{"compound": "gas-phase ion-pair formation e⁻ + SbH2(NMe2) → SbH2⁻ + NMe2⁺ + e⁻", "method": "CCSD(T)//ωB97X-D3(BJ)", "remark": "not checked against measurements; a ground state's spin is unsure; the ion is taken intact, though it has a lower isomer", "Eth (thermochemical, 0 K) [eV]": 9.69}
{"compound": "the gas-phase dissociative ionization e⁻ + GeCl(OH)2 → Ge(OH)2 + Cl⁺ + 2 e⁻", "method": "B2GP-PLYP-D3(BJ)//ωB97X-D3(BJ)", "remark": "not checked against measurements", "Eth (thermochemical, 0 K) [eV]": 14.70}
{"compound": "gas-phase dissociative ionization e⁻ + GeH2(thf) → GeH2 + THF⁺ + 2 e⁻", "system": "thf: tetrahydrofuran", "method": "PBE0-D3(BJ)//ωB97X-D3(BJ)", "remark": "not checked against measurements", "Eth (thermochemical, 0 K) [eV]": 9.82}
{"compound": "H⁻ formation from gaseous H2O2 by electron-induced ion-pair dissociation, leaving HO2⁺", "system": "parent molecule: hydrogen peroxide", "method": "r2SCAN-D4//ωB97X-D3(BJ)", "remark": "not checked against measurements", "Eth (thermochemical, 0 K) [eV]": 13.82}
{"compound": "gas-phase dissociative electron attachment e⁻ + Ru(acac)3 → Ru(acac)2⁻ + acac", "system": "acac: acetylacetonato", "method": "B2GP-PLYP-D3(BJ)//ωB97X-D3(BJ)", "remark": "not checked against measurements", "Eth (thermochemical, 0 K) [eV]": 2.01}
{"compound": "O⁻ formation from gaseous NiO(OH) by electron-induced ion-pair dissociation, leaving Ni(OH)⁺", "method": "ωB97M-V//ωB97X-D3(BJ)", "remark": "not checked against measurements", "Eth (thermochemical, 0 K) [eV]": 10.57}
{"compound": "gas-phase dissociative electron attachment e⁻ + SnEt4 → SnEt3⁻ + C2H5", "method": "r2SCAN-D4//ωB97X-D3(BJ)", "remark": "not checked against measurements", "Eth (thermochemical, 0 K) [eV]": 0.87}
{"compound": "the gas-phase dissociative electron attachment e⁻ + Mo(PF3)3 → Mo(PF3)2⁻ + PF3", "method": "PBE0-D3(BJ)//ωB97X-D3(BJ)", "remark": "not checked against measurements", "Eth (thermochemical, 0 K) [eV]": 0.94}
{"compound": "gas-phase electron-impact dissociative ionization P(SH)2 + e⁻ → SH⁺ + P(SH) + 2e⁻", "method": "PBE0-D3(BJ)//ωB97X-D3(BJ)", "remark": "not checked against measurements; a ground state's spin is unsure", "Eth (thermochemical, 0 K) [eV]": 13.16}
{"compound": "formation of the loosely bound complex GaCl2(NH3)⁻ and a free Cl atom by DEA to GaCl3(NH3) in the gas phase", "method": "B2GP-PLYP-D3(BJ)//ωB97X-D3(BJ)", "remark": "not checked against measurements", "Eth (thermochemical, 0 K) [eV]": 2.13}
{"compound": "the gas-phase dissociative electron attachment e⁻ + AsHCl2 → AsHCl + Cl⁻", "method": "B2GP-PLYP-D3(BJ)//ωB97X-D3(BJ)", "remark": "not checked against measurements", "Eth (thermochemical, 0 K) [eV]": -0.41}
{"compound": "gas-phase dissociative electron attachment e⁻ + Pt(acac) → Pt⁻ + acac", "system": "acac: acetylacetonato", "method": "B2GP-PLYP-D3(BJ)//ωB97X-D3(BJ)", "remark": "not checked against measurements", "Eth (thermochemical, 0 K) [eV]": 0.99}
{"compound": "the gas-phase dissociative ionization e⁻ + RhHCl2 → RhHCl + Cl⁺ + 2 e⁻", "method": "PBE0-D3(BJ)//ωB97X-D3(BJ)", "remark": "not checked against measurements; a ground state's spin is unsure", "Eth (thermochemical, 0 K) [eV]": 16.01}
{"compound": "gas-phase ion-pair formation e⁻ + InH2(iPr) → InH2⁻ + iPr⁺ + e⁻", "method": "PBE0-D3(BJ)//ωB97X-D3(BJ)", "remark": "not checked against measurements", "Eth (thermochemical, 0 K) [eV]": 8.21}
{"compound": "gas-phase dissociative electron attachment e⁻ + SnMeI3 → SnMeI2⁻ + I", "method": "r2SCAN-D4//ωB97X-D3(BJ)", "remark": "not checked against measurements", "Eth (thermochemical, 0 K) [eV]": -0.65}
{"compound": "gas-phase dissociative ionization e⁻ + Sn(acac) → Sn⁺ + acac + 2 e⁻", "system": "acac: acetylacetonato", "method": "B2GP-PLYP-D3(BJ)//ωB97X-D3(BJ)", "remark": "not checked against measurements", "Eth (thermochemical, 0 K) [eV]": 10.78}
{"compound": "gas-phase dissociative ionization e⁻ + Ge(CH2SiMe3)Cl3 → Ge(CH2SiMe3)Cl2 + Cl⁺ + 2 e⁻", "method": "B2GP-PLYP-D3(BJ)//ωB97X-D3(BJ)", "remark": "not checked against measurements", "Eth (thermochemical, 0 K) [eV]": 16.86}
{"compound": "the gas-phase dissociative ionization e⁻ + SiMe(OMe)2 → SiMe(OMe) + OCH3⁺ (rearranged) + 2 e⁻", "method": "CCSD(T)//ωB97X-D3(BJ)", "remark": "not checked against measurements", "Eth (thermochemical, 0 K) [eV]": 10.48}
{"compound": "dissociation of an isolated RhF(NH2) molecule into Rh(NH2) and F⁻ upon capture of a free electron", "method": "CCSD(T)//ωB97X-D3(BJ)", "remark": "not checked against measurements; a ground state's spin is unsure", "Eth (thermochemical, 0 K) [eV]": 0.93}
{"compound": "gas-phase electron-impact dissociative ionization Mo(CO)6 + e⁻ → CO⁺ + Mo(CO)5 + 2e⁻", "method": "ωB97M-V//ωB97X-D3(BJ)", "remark": "not checked against measurements", "Eth (thermochemical, 0 K) [eV]": 15.78}
{"compound": "the gas-phase ion-pair formation e⁻ + AlMe2(SH) → AlMe2⁺ + SH⁻ + e⁻", "method": "r2SCAN-D4//ωB97X-D3(BJ)", "remark": "not checked against measurements", "Eth (thermochemical, 0 K) [eV]": 8.13}
{"compound": "the gas-phase dissociative electron attachment e⁻ + GaHMe2 → GaMe2 + H⁻", "method": "CCSD(T)//ωB97X-D3(BJ)", "remark": "not checked against measurements", "Eth (thermochemical, 0 K) [eV]": 2.74}
{"compound": "gas-phase dissociative ionization e⁻ + Ni(C2Me2)(CO)3 → Ni(CO)3 + MeC≡CMe⁺ + 2 e⁻", "system": "C2Me2: 2-butyne", "method": "B2GP-PLYP-D3(BJ)//ωB97X-D3(BJ)", "remark": "not checked against measurements; the double hybrid and the other functionals disagree", "Eth (thermochemical, 0 K) [eV]": 10.40}
{"compound": "the gas-phase dissociative ionization e⁻ + B(GeH3)Cl2 → B(GeH3)Cl⁺ + Cl + 2 e⁻", "method": "r2SCAN-D4//ωB97X-D3(BJ)", "remark": "not checked against measurements", "Eth (thermochemical, 0 K) [eV]": 11.98}
{"compound": "O-loss channel forming TiI⁻ in DEA to gaseous TiOI", "method": "ωB97M-V//ωB97X-D3(BJ)", "remark": "not checked against measurements", "Eth (thermochemical, 0 K) [eV]": 5.64}
{"compound": "gas-phase dissociative electron attachment e⁻ + AlMe2(iPr) → AlMe2⁻ + iPr", "method": "PBE0-D3(BJ)//ωB97X-D3(BJ)", "remark": "not checked against measurements", "Eth (thermochemical, 0 K) [eV]": 2.09}
{"compound": "gas-phase Br⁺ formation via e⁻ + CaBr → Ca + Br⁺ + 2e⁻", "method": "ωB97M-V//ωB97X-D3(BJ)", "remark": "not checked against measurements", "Eth (thermochemical, 0 K) [eV]": 15.07}
{"compound": "Cl⁻ formation from gaseous SiCl2(OH2) by electron-induced ion-pair dissociation, leaving SiCl(OH2)⁺", "method": "B2GP-PLYP-D3(BJ)//ωB97X-D3(BJ)", "remark": "not checked against measurements", "Eth (thermochemical, 0 K) [eV]": 7.09}
{"compound": "gas-phase ion-pair formation e⁻ + Ge(OMe)4 → Ge(OMe)3⁻ + OCH3⁺ (rearranged) + e⁻", "method": "PBE0-D3(BJ)//ωB97X-D3(BJ)", "remark": "not checked against measurements", "Eth (thermochemical, 0 K) [eV]": 8.54}
{"compound": "Cl⁻ formation from gaseous SiCl2(NCO) by electron-induced ion-pair dissociation, leaving SiCl(NCO)⁺", "method": "r2SCAN-D4//ωB97X-D3(BJ)", "remark": "not checked against measurements", "Eth (thermochemical, 0 K) [eV]": 8.68}
{"compound": "gas-phase ion-pair formation e⁻ + PhOMe → Ph⁻ + OCH3⁺ (rearranged) + e⁻", "system": "parent molecule: anisole", "method": "CCSD(T)//ωB97X-D3(BJ)", "remark": "not checked against measurements", "Eth (thermochemical, 0 K) [eV]": 10.36}
{"compound": "gas-phase electron–SiCl2Br collision process yielding the SiCl2⁺ fragment ion, a neutral Br atom and 2 free electrons", "method": "CCSD(T)//ωB97X-D3(BJ)", "remark": "not checked against measurements", "Eth (thermochemical, 0 K) [eV]": 11.69}